monoclinic SnCd4SiO8 (P2/m) was studied in GGA-PBE, where its volume equals 12.2 A^3/atom.

orthorhombic Ni3Pd3FeMn (Amm2) (uniaxial strain ∥ [010]: +1.5%) was studied in GGA-PBE, where its volume equals 13.2 A^3/atom.

Within PET-OMat-S (machine-learned potential), Zr2TiC (P63/mmc) (-1.6% biaxial strain in the (0001) plane) is found to have an energy relative to the unstrained structure of 7.717 meV atom⁻¹ and an average in-plane stress (σxx + σyy)/2 (tensile > 0) of -4.504 GPa.

Within GGA-PBE, trigonal InBP2 (P3m1) is found to have a heat of formation of 0.17 eV atom⁻¹.

Zn2Hg2SeTe3 (Pm) was studied in GGA-PBEsol, where its volumetric mass density equals 6.932 g cm⁻³, its mean nearest-neighbor separation equals 2.594 angstrom, its unit-cell parameter a equals 7.587 angstrom, its lattice constant b equals 4.385 angstrom, its unit-cell edge length c equals 7.588 angstrom and its conventional-cell β equals 109.4 °.

Within RPBE, SiGe (Fm-3m) (on the lattice of SiSn) is found to have a D(EF) of 0.577 states/eV per atom.

Within HSE06@PBE, CdZnTe2 (P-4m2) (+1.6% uniaxial strain along [001]) is found to have a calculated Eg (direct) of 1.409 eV.

Within GGA-PBE, rhombohedral CoHfGe2Si2 (R3m) (-3% biaxial strain in (11-20), no Poisson relaxation) (remark: doubtful) is found to have an energy relative to the unstrained structure of 31.22 meV atom⁻¹.

orthorhombic Pb4SSe2Te (Pmm2) (under 4.5 GPa) was studied in GGA-PBEsol, where its maximum first-shell Pb–neighbour separation r_max equals 3.141 angstrom and its volume change equals -7.553 %.

Within MACE-MPA-0 (machine-learned potential), tetragonal SnZn4SeTe4 (P4mm) (remark: doubtful: it includes the strain energy of another functional's geometry) is found to have a heat of formation of -0.06 eV atom⁻¹.

Within DFT-LDA, hexagonal AlGaSc2O6 (P-6m2) (under 16 GPa) is found to have a volume change of -6.246 %.

Within PBE+D3(BJ), tetragonal SnCdO2 (P4mm) is found to have a calculated Eg (direct) of 1.073 eV.

orthorhombic Zn3PAs (Cmme) was studied in PET-MAD-S 1.6 (machine-learned potential), where its lowest zone-center optical phonon frequency (negative if imaginary) equals -45.61 cm⁻¹.

tetragonal ordered Sn0.5Ge0.5N (I-42d) was studied in PET-MAD-S 1.6 (machine-learned potential) (remark: without LO-TO splitting), where its highest optical phonon frequency at Γ equals 803 cm⁻¹.

Within rev-vdW-DF2, trigonal Ge2ScGaTe5 (P3m1) is found to have a volume of 27.9 A^3/atom.

Within r2SCAN meta-GGA, orthorhombic AlB2N3 (Cmc21) is found to have a unit-cell parameter a of 2.723 angstrom, a lattice constant b of 14.61 angstrom, a unit-cell edge length c of 4.362 angstrom, a volumetric mass density of 3.468 g cm⁻³, a mean nearest-neighbor separation of 1.609 angstrom and a d_min(B–first shell) of 1.559 angstrom.